First-principles data

Mg3Rh2In2 intermetallic (R-3m, #166) / r2SCAN meta-GGA / atomic volume: 18 Å³ per atom
SrIrO4 (strontium iridium oxide) (Cmc2_1, #36) / r2SCAN meta-GGA / atomic volume: 13 Å³ per atom